Simulation summary

r2SCAN meta-GGA gives LaNiRhSi2 (I-4m2) an interband contribution to ε_2 at 3 eV of 10 and an interband contribution to ε_2 at 5 eV of 8.5.

r2SCAN meta-GGA gives Rh7Sn3 (No. 12) an interband contribution to ε_2 at 3 eV of 13 and an interband contribution to ε_2 at 5 eV of 7.2.

r2SCAN meta-GGA predicts that Sr2Ni4Ga3Ge (No. 115) has an interband contribution to ε_2 at 0.5 eV of 76, an interband contribution to ε_2 at 0.75 eV of 54, an interband contribution to ε_2 at 1 eV of 37, an interband contribution to ε_2 at 1.25 eV of 25, an interband contribution to ε_2 at 1.5 eV of 22 and an interband contribution to ε_2 at 2 eV of 13.

r2SCAN meta-GGA predicts that Ba2Ir4In13 (No. 36) has an interband contribution to ε_2 at 0.5 eV of 51, an interband contribution to ε_2 at 0.75 eV of 36, an interband contribution to ε_2 at 1 eV of 31, an interband contribution to ε_2 at 1.25 eV of 26, an interband contribution to ε_2 at 1.5 eV of 24 and an interband contribution to ε_2 at 2 eV of 21.

r2SCAN meta-GGA gives SmRu4Sn6 (No. 121) an interband contribution to ε_2 at 0.5 eV of 25, an interband contribution to ε_2 at 0.75 eV of 11, an interband contribution to ε_2 at 1 eV of 14, an interband contribution to ε_2 at 1.25 eV of 18, an interband contribution to ε_2 at 1.5 eV of 18 and an interband contribution to ε_2 at 2 eV of 15.

r2SCAN meta-GGA predicts that Pd5ZnSe (No. 123) has an interband contribution to ε_2 at 0.5 eV of 25, an interband contribution to ε_2 at 0.75 eV of 36, an interband contribution to ε_2 at 1 eV of 72, an interband contribution to ε_2 at 1.25 eV of 57, an interband contribution to ε_2 at 1.5 eV of 46 and an interband contribution to ε_2 at 2 eV of 22.

r2SCAN meta-GGA gives Mg4GaSn4 (No. 139) an interband contribution to ε_2 at 0.5 eV of 158, an interband contribution to ε_2 at 0.75 eV of 103, an interband contribution to ε_2 at 1 eV of 74, an interband contribution to ε_2 at 1.25 eV of 63, an interband contribution to ε_2 at 1.5 eV of 39 and an interband contribution to ε_2 at 2 eV of 26.

r2SCAN meta-GGA predicts that Sc3NiPd (P21/m) has an interband contribution to ε_2 at 0.5 eV of 70, an interband contribution to ε_2 at 0.75 eV of 38, an interband contribution to ε_2 at 1 eV of 30, an interband contribution to ε_2 at 1.25 eV of 25, an interband contribution to ε_2 at 1.5 eV of 20 and an interband contribution to ε_2 at 2 eV of 15.